## intermetallic Rh₂Cu₃Ni₃ [Pmmm, No. 47], periodic 1/1 multilayer
DFT-PBEsol results
remark: doubtful
density of electronic states g(E) within roughly 0.4 eV on either side of the Fermi level: 1.424 states/eV per atom